Computed values

HSE06 on r2SCAN+rVV10 geometries run on freestanding Hf0.5Zr0.5O2 membrane with (001) faces and 8 cation layers, derived from the polar oIII polymorph (Pca2_1), polarization along c, alternating Hf and Zr planes, 1 F⁻ adsorbed on the positive surface and as many O replaced by F on the negative surface per 26 Å² cell (remark: not checked against measurements; the k-mesh can miss a band edge) finished: electron affinity E_vac − EC (bulk EC, surface with positive bound polarization charge) = 1.85 eV, electron affinity E_vac − EC (bulk EC, surface with negative bound polarization charge) = 2.53 eV
r2SCAN+rVV10 run on a free-standing (001) film of 6 cation layers cut from polar orthorhombic (Pca21) ZrO2, polar axis c, with 1 × (O replaced by N on the positive face and H⁺ added on the negative face) per 27 Å² cell (remark: not checked against measurements; sensitive to the arrangement of H; the k-mesh can miss a band edge) finished: electron affinity E_vac − EC (bulk EC, surface with positive bound polarization charge) = 3.73 eV, electron affinity E_vac − EC (bulk EC, surface with negative bound polarization charge) = 2.39 eV
HSE06 on r2SCAN+rVV10 geometries run on freestanding HfO2 membrane with (110) faces and 8 cation layers, derived from the polar oIII polymorph (Pca2_1), c is the polar axis, 3 O exchanged for 2 N, 1× per 36 Å² on each surface (remark: not checked against measurements; the k-mesh can miss a band edge) finished: electron affinity E_vac − EC (bulk EC, avg. of both faces) = 0.57 eV
r2SCAN+rVV10 run on a free-standing (100) film of 6 cation layers cut from β (C2/m) Ga2O3, indexed on a 12.2 × 3.0 × 5.8 Å cell, 2×1 cell, with 1 × (3 O replaced by 2 N) on each face per 35 Å² cell (remark: not checked against measurements; the k-mesh can miss a band edge) finished: electron affinity E_vac − EC (bulk EC, avg. of both faces) = 5.14 eV
r2SCAN+rVV10 run on unsupported (100) slab of rutile TiO2 (space group P42/mnm) containing 10 cation layers, clean slab (remark: not checked against measurements; the k-mesh can miss a band edge) finished: bulk-referenced EA on the higher-vacuum-level side of the slab = 5.54 eV, electron affinity E_vac − EC (bulk EC, lower of the two faces' vacuum levels) = 5.52 eV